| Crystal | Functional | Shortest C–Ir bond length between adsorbate and surface [Å] | Shortest O–Ir bond length between adsorbate and surface [Å] | max. C-C bond length (adsorbate) [Å] | Intra-adsorbate C–O bond length [Å] |
|---|---|---|---|---|---|
| CHCHCHCCHCHO_ads on iridium (111) | rev-vdW-DF2 | 2.02 | 2.11 | 1.49 | 1.26 |